| Formula | Space group | System | Method | Volume [Å³ per atom] |
|---|---|---|---|---|
| pentacopper silicide | P-62m | -3% [11-20] uniaxial strain | PET-MAD-S 1.6 (machine-learned potential) | 11.4 |
| YLuF2Cl4 | C2 | - | r2SCAN-L | 19.9 |
| Al2SSe2 | Imm2 | - | PET-OMAD-S (machine-learned potential) | 23.6 |
| TaNiCo4 | F-43m | - | optB88-vdW | 11.8 |
| Ta2CB | P-6m2 | - | MACE-MPA-0 (machine-learned potential) | 13.5 |
| PtSnTe3S | P3m1 | -1% uniaxial strain along [11-20] | rVV10 | 27.0 |
| monoclinic double perovskite Sr2CrSbO6 | C2/m | - | r²SCAN | 12.2 |
| Rb2PdF3Br | Amm2 | - | AM05 | 23.8 |